{"formula": "CuPt-ordered InAlP2", "sg": "R3m", "case": "(11-20) surface, 6.1 Å film", "xc": "PBEsol", "remark": "doubtful: it includes the strain energy of another functional's geometry", "surface energy γ [J/m2]": 0.84}